DFT results

HSE06-D3(BJ)//r²SCAN+rVV10 predicts that the etch step (*CH2)2(*O)SiF + HF(g) + NH3(g) → (*CH2)2SiF2 + *OH + NH3(g) (HF breaking the Si-O back bond, with NH3 as the proton's relay; CH2 in place of two of the site's O neighbours) on SiO2(101) surface in the α-cristobalite phase with a silanol number of 4.9 OH/nm² (single silanols) (1.63 nm² cell) (remark: r2SCAN+rVV10 missed its lab check on barriers) has an activation energy from the adsorbed state of 1.67 eV, a TS energy relative to isolated reactants of 0.18 eV and a reverse barrier from the adsorbed products of 0.62 eV.